When monoclinic CaSr₄Se₃S₂ (Cm) is calculated with DFT-PBEsol, the volume is 28 A^3/atom. When trigonal LaIrCoO₆ (P312) is calculated with DFT-PBEsol, the lowest q = 0 optical phonon frequency ν_opt (minus sign if imaginary) is 109.1 cm⁻¹. When cubic CaMgAg₄ (F-43m) is calculated with WC, the electronic density of states near the Fermi level (within about 0.2 eV) is 0.518 states/eV per atom. When tetragonal Mg₂Nb₂Zr (I4/mmm) is calculated with DFT-HSE06, the formation enthalpy is 0.2 eV/atom. We ran DFT-r2SCAN on orthorhombic CaMn₂Ge₂ (Fmmm) and found that its net magnetization is 1.5 μB per atom. We ran DFT-PBEsol on tetragonal Ti₄TaC₄ (I4/m) and found that its lowest q = 0 optical phonon frequency ν_opt (minus sign if imaginary) is 145.2 cm⁻¹. We ran DFT (LDA) on anti-CdI2-type Ti2O (P-3m1) (+4.5% shear strain between [11-20] and [1-100]) and found that its electronic density of states near the Fermi level (within about 0.2 eV) is 0.354 states/eV per atom, its average vF is 3.571 10⁵ m/s, its strain energy Es is 10.02 meV atom⁻¹ and its shear stress τ is 6.250 GPa. When hexagonal aluminum (Al) (P-62m) is calculated with HISS (remark: doubtful: differences from other cells or methods may come from unequal k-meshes, smearings or other settings), the electronic density of states near the Fermi level (within about 0.2 eV) is 0.390 states/eV per atom.